crystal, symmetry, system, theory, DOS within ~0.4 eV of EF [states/eV per atom]
tetragonal In10Sn4Bi, #87, "Ag on the In site (8-fold site), 1 in 20", LDA, 0.391